| compound | symmetry | system | functional | remark | result |
|---|---|---|---|---|---|
| indium(III) antimonide-I | - | neutral In vacancy, Sb-rich limit, 32-atom supercell | PET-OMat-S (machine-learned potential) | - | formation energy E_f 1.92 eV |
| HfRh2Ga | I4/mmm | neutral Ga vacancy, 32-atom cell | GGA-PBEsol | - | N(E) within ~0.4 eV of E_F 0.346 states/eV per atom |
| Ag3Pt | #12 | (010) face, 4.2 Å slab | GGA-PBEsol | - | calculated bandgap energy 0.00 eV |
| PdZrAs | #157 | Hf-for-Zr substitution, 1 out of 9 | GGA-PBEsol | - | substitution energy E_sub 0.39 eV |
| Co2SrPAs | #107 | (100) face, 3.8 Å slab | PBEsol+SOC | doubtful | net magnetization 0.23 μ_B/atom |
| RuNi7 | Fm-3m | Mn substituting for Ru, 1 in 4 | r²SCAN | - | substitution energy E_sub -1.33 eV |
| Li2MgCl4 | Cmmm | Sb substituting for Mg, 1 in 4 | BEEF-vdW | doubtful: it includes the strain energy of another functional's geometry | substitution energy E_sub 5.32 eV |
| Hf3Se2Te4 | #156 | neutral Te-on-Se antisite (site 2 of 2), 36-atom simulation cell | DFT-LDA | doubtful | N(E) within ~0.4 eV of E_F 0.234 states/eV per atom |
| La2Ir3PdAl4 | P-4m2 | Au substituting for Pd, 1 in 4 | TM | - | N(E) within ~0.4 eV of E_F 0.661 states/eV per atom |
| AlGa3TeSe3 | #156 | neutral Al vacancy (next to 1 Ga and 3 Te), 64-atom supercell, referenced to the pure elements | GAM | doubtful: it includes the strain energy of another functional's geometry | formation energy E_f 0.36 eV |
| AlScY2N4 | #82 | - | PET-OMat-S (machine-learned potential) | - | second-order elastic constant C44 62.62 GPa; VRH Poisson's ratio 0.353 |
| CuPd7P2 | #139 | (100) face, 3.9 Å slab | DFT-LDA | doubtful | N(E) within ~0.2 eV of E_F 0.349 states/eV per atom |
| NiRhInCo5 | #6 | - | SOGGA | - | net magnetization 1.12 μ_B/atom |
| SnAgScS3 | #63 | (010) face, 6.8 Å slab | GGA-PBEsol | - | γ_surf 0.21 J/m2 |
| Al8NP7 | P-4m2 | neutral P interstitial, 64-atom cell, from the pure elements | MS2 | doubtful: it includes the strain energy of another functional's geometry | formation energy E_f 3.22 eV |
| In3Ga2Sb5 | Cm | Si substituting for Ga, 1 in 6 | HSE | doubtful: the cell isn't fully relaxed | calculated E_LUMO − E_HOMO 0.000 eV |
| Hf2S3Te | - | neutral Hf vacancy (4-fold site) in a sheet, 36-atom simulation cell | HISS | - | calculated largest spacing between adjacent energy levels near the Fermi level 1.266 eV; calculated E_LUMO − E_HOMO 1.266 eV |
| GeBiTe3 | P-31m | sheet, 3 layers | HSE06+D3(BJ) | - | electron effective mass m* 0.11 mₑ |
| Ga3In3Se8 | #166 | Cl-for-Se substitution (next to 2 Ga and 2 In), 1 out of 16 | r²SCAN | - | N(E) within ~0.4 eV of E_F 0.297 states/eV per atom |
| Pt2CuZn | P4/mmm | neutral Zn-on-Pt antisite, 32-atom cell, from the pure elements | OFR2 | doubtful: it includes the strain energy of another functional's geometry | formation energy E_f -0.15 eV |
| NaCd2InS4 | I-42m | (100) surface, 9.0 Å film | r²SCAN | - | VBM depth below vacuum 5.98 eV |
| Hg2Zn3STe4 | Cm | - | r²SCAN | - | lattice parameter a 7.550 Å; b lattice parameter 4.370 Å; unit-cell parameter c 17.95 Å; density ρ 6.455 g cm⁻³; mean nearest-neighbor separation 2.593 Å; average bond length from S to its 4 closest atoms 2.559 Å |
| ZnSnSeTe | - | neutral Sn-on-Zn antisite in a sheet, 36-atom simulation cell | r²SCAN | doubtful | EA 4.67 eV |
| Al5Ni4Ti | #123 | (110) face, 6.0 Å slab | r2SCAN+rVV10 | - | vacuum work function 4.63 eV |
| Cr2La2C3 | #12 | - | vdW-DF-cx | - | N(E) within ~0.4 eV of E_F 0.703 states/eV per atom |
| MgCdGe2P4 | I-4 | Ag substituting for Cd, 1 in 5 | MS-B86bl | doubtful: it includes the strain energy of another functional's geometry | substitution energy E_sub 1.11 eV |
| Nb3MoCoNiCu2 | Pmm2 | - | GGA-PBEsol | - | cell volume per atom 14.1 Å³/atom |
| PtPd6Ag2 | C2/m | (100) surface, 8.3 Å film | r²SCAN | - | mean nearest-neighbor separation 2.713 Å; slab thickness between the outermost nuclei 7.100 Å; minimum distance between any two atoms 2.662 Å |
| Na2FrSbS4 | #121 | (100) face, 3.7 Å slab | r2SCAN+rVV10 | - | VBM depth below vacuum 5.89 eV |
| hexagonal Pt3U | - | (10-10) face, 9.8 Å slab | DFT-LDA | - | vacuum work function 4.17 eV |
| GaSc3O | #194 | - | SevenNet-l3i5 (machine-learned potential) | - | lowest optical phonon frequency at Γ (imaginary shown as negative) -83.52 1/cm |
| Cd2Pb3S5 | #12 | neutral Cd-on-Pb antisite (site 2 of 2), 30-atom supercell, referenced to the pure elements | vdW-DF2 | doubtful: it includes the strain energy of another functional's geometry | formation energy E_f -0.16 eV |